Simulation summary

r2SCAN on HSE06 geometries gives C on Si's site next to interstitial F in diamond cubic Si (Fd-3m) (charge 0, spin 1/2, about Cs symmetry, nucleus: Si with 4 Si at 2.33 to 2.36 Å, 3.47 Å from the atom with the most spin, mean of 2 alike) (remark: this charge is never the stable one; probably depends on the cell's size; the isotropic part lacks core polarization) an isotropic ²⁹Si hyperfine coupling a of -19.8 MHz and an axial ²⁹Si hyperfine coupling b (A∥ = a + 2b) of -0.34 MHz.